First-principles data

Crystal  Symmetry  System  Theory  Average DOS within approximately ±0.4 eV of the Fermi level [states/eV per atom]
TiNbAl2  I-4m2  -  WC  0.664
SrMg₉Pd₃  P1̄, no. 2  neutral Pd vacancy (VPd) (next to 8 Mg and 2 Pd), 26-atom cell  mBEEF  0.457
Au₇Zn  Fm3̄m, no. 225  substitutional Hg impurity at the Zn site (HgZn), 1 in 4  HSE06  0.258
Hf₆ZrC₃N₄  C2/m, no. 12  -  r2SCAN  0.196